DFT results

formula & case & theory & remark & formation energy (charge 0) [eV] \\
\hline
N occupying the oxygen site in underdense a-InGaZnO₄ (ρ = 4.75 g cm⁻³) & for E_F at the conduction band minimum and ½N₂ and ½O₂ reservoirs, at the oxygen site formerly bound to gallium at 1.86 and 1.89 Å and indium at 2.23 Å & DFT-HSE06 & a learned potential made the glass; not checked against measurements, and a related check on crystals missed; a single hole may be bound too weakly; one site in one model & 4.70 \\